SrPbTi2O6 in P4/mmm, -1% biaxial strain in the (001) plane; r2SCAN meta-GGA; theoretical E$_g$: 2.3 eV; vs experiment: Pb0.5Sr0.5TiO3 (alloy): optical gap = 3.55 eV (film)
hexagonal CsVBr$_3$ in P6$_3$/mmc, non-spin-polarized; DFT (PBE); theoretical E$_g$: 0.0 eV